DFT results

r²SCAN ΔSCF on r²SCAN+rVV10 geometries predicts that a surface Zn atom (bonded to 4 O; 1.3 Å below the adsorbate-free surface's top heavy atom; one of 2 alike) beside reacted HBr (split into Br (on Zn) and H (on O)) on hydroxylated (0001) surface of wurtzite ZnO with 5.6 bridging OH groups per nm² (surface coverage 0.92 nm⁻²) (remark: its lab check passed, but had no case like this; the slab has an unscreened polarization field; other products may be lower) has a final-state term of ΔE_B(Zn 2p3/2) relative to the substrate peak of 0.20 eV.